Calculated properties

NaCl-type BaTe by rSCAN -> hole mass (harmonic mean over directions) 0.408 m_e